DFT results

We ran r2SCAN+rVV10 on HgIn4Se3 (space group Pmn21) and found that its net moment is 0.00 μB/atom.
We ran HSE06 on BiSc3S6 (space group P21/m) and found that its net moment is 0.00 μB/atom.
When Cu2GaGePS3 (space group Cm) is calculated with r2SCAN, the net moment is 0.00 μB/atom.
When Mg2TeI2 (space group R-3m) is calculated with HSE06+D3, the net moment is 0.00 μB/atom.
When Ca7GeMo8O32 (space group P1) is calculated with r2SCANh, the net moment is 0.00 μB/atom.
We ran r2SCAN+rVV10 on Ca4Bi3 (space group I-43d) and found that its net moment is 0.00 μB/atom.
When CsCd(NO3)Cl2 (space group P63/mmc) is calculated with r2SCAN+rVV10, the net moment is 0.00 μB/atom.
When CuNi7S16 (space group R-3) is calculated with r2SCAN, the net moment is 0.09 μB/atom.